* K single atom on free-standing 1L 1T-PtSe2 with one V_Pt: HSE06+rVV10 on r²SCAN+rVV10 geometries (remark: the same calculation in r2SCAN+rVV10 missed its lab check) transition-state energy for passing through the sheet, relative to an adatom on the pristine sheet 0.41 eV
* lone C atom on a substrate-free monolayer of hexagonal BN with one vacant N site, after relaxation the defect differs on its two sides, one called upper: rev-vdW-DF2 on r²SCAN+rVV10 geometries (remark: barely checked against measurements) lowest-energy-site energy relative to adsorption on the pristine layer -9.76 eV